Simulation summary

r2SCAN+rVV10 predicts that the reaction As-Se + NH3 → As-NH2 + H-Se of one molecule with one As-Se bond in As2Se3 in non-crystalline form (one 2.5 Å bond taken as typical, in a 88° As–Se–As linkage with 3 Se on the attacked As and 2 As on the leaving-group Se, reactant state with the molecule nearby) (remark: a learned potential made the glass) has a distance between the attacked As and the leaving Se of 2.40 angstrom, an As–N distance (attacked atom to the molecule's N) of 2.05 angstrom, a separation between the incoming molecule's N and the transferred H of 1.03 angstrom and a leaving Se–transferred H separation of 3.30 angstrom.